First-principles data

Ti3Zr3SiAs2(10-10) surface (P-62m), 17.9 Å film
functional: MACE-MPA-0 (machine-learned potential)
surface energy: 1.64 J/m2